crystal	case	method	remark	result
a-In–Ga–Zn–O with cation ratio In:Ga:Zn = 1:2:1	Ga atom (bonded to 4 O; 3.69 Å from the defect) at an O vacancy holding one H (charge +1; as H on metal; the missing O was bonded to 1 In, 1 Ga and 1 Zn; nearest metals Ga at 1.7 Å, Zn at 1.9 Å, In at 2.9 Å, Zn at 3.5 Å and Ga at 3.5 Å)	DFT (r2SCAN)	such values missed their lab check; a learned potential made the glass; includes a lasting rearrangement of the glass	nuclear quadrupole coupling constant C_Q of ⁷¹Ga 22.0 MHz; quadrupolar asymmetry 0.35
aqueous cleavage of the Si-O bond of Si(OH)3-OH by HF with acetic acid	3 additional explicit water molecules, 1 M preassociated etchant, associative pathway	ωB97M-V/SMD//B3LYP-D4	this method missed its lab check	E_elec(RC) rel. to isolated reactants -47.5 kJ mol⁻¹; ΔE‡_el (separated reactants → TS1, Si-F bond formation) -16.9 kJ mol⁻¹; electronic energy change from the separated reactants to the first intermediate (adduct) -39.5 kJ mol⁻¹; ΔE(TS2, H transfer) relative to separated reactants -39.3 kJ mol⁻¹; ΔE_elec of INT2 (adduct) vs. separated reactants -58.9 kJ mol⁻¹; E_el(INT3, adduct) − E_el(separated reactants) -58.7 kJ mol⁻¹
reaction WH2Cp2* + O* → WH2(cyclo[CCHCHCHCH])(Cp)* + OH* on W(110)	-	harmonic transition-state theory on RPBE//rev-vdW-DF2	the barrier may be far too high, as the path may not begin at the reactant's lowest pose	lg(k_f/s⁻¹) at 200 °C, site-normalised, unit coverages -6.1; lg(k_f/s⁻¹) at 300 °C, site-normalised, unit coverages -2.7; lg(k_f/s⁻¹) at 400 °C, site-normalised, unit coverages -0.3; 300 °C reverse rate constant per site at unit coverages, log10(k/s⁻¹) 1.3
gaseous Si(NCO)3	name: tris(isocyanato)silicon	binary-encounter-Bethe (BEB) theory on Hartree-Fock orbitals with an ωB97M-V threshold	not checked against measurements	total electron-impact ionization cross section at the peak 13.9 Å²; E(σ_max) for electron-impact ionization 93 eV
amorphous Ga-Zn oxide (Ga:Zn = 1:2)	O atom (bonded to 1 Ga and 2 Zn; 1.73 Å from the defect) at interstitial H (charge +1; as a hydroxyl; nearest metals Ga at 2.4 Å, Zn at 2.4 Å, Zn at 2.4 Å, Zn at 2.7 Å and Zn at 2.9 Å)	DFT (r2SCAN)	such values missed their lab check; a learned potential made the glass; includes a lasting rearrangement of the glass	¹⁷O C_Q 3.60 MHz; quadrupolar asymmetry 0.65
thermal ALD of Ni2Si on Ni-terminated δ-Ni2Si(100) (axes b < a < c) from Ni(iPr-amd)2, then SiHCl3, then H2	doses: 10 Pa for 2 s then 100 Pa for 10 s then 100 Pa for 10 s, with 5 s purges, iPr-amd: N,N'-diisopropylacetamidinate	a mean-field microkinetic model on rev-vdW-DF2 (worse than guessing on published processes)	this model missed its lab check; growth from the precursor alone may be false; the model has no sink for the precursor's carbon, so any that stays limits growth; unlimited, CVD-like growth from an endless supply of gas, off the film's composition, with solid C favoured; the precursor alone deposits more if its residues can form a compound	net areal density of Ni atoms added per cycle at 400 °C 630 atoms/nm²; net areal density of Si atoms added per cycle at 400 °C 170 atoms/nm²
gas-phase dissociative ionization e⁻ + InMe(NHtBu) → InMe + NHtBu⁺ (rearranged) + 2 e⁻	-	B2GP-PLYP-D3(BJ)//ωB97X-D3(BJ)	not checked against measurements	thermochemical reaction threshold ΔE(0 K) 6.31 eV
AlH3F adsorbed on Ru(0001)	-	rev-vdW-DF2	-	net adsorbate charge (Bader partitioning of the electron density) 0.25 e; adsorbate-induced work function change, one adsorbate per 1.02 nm² 0.43 eV; harmonic ν_max of the adsorbate 1732 cm-1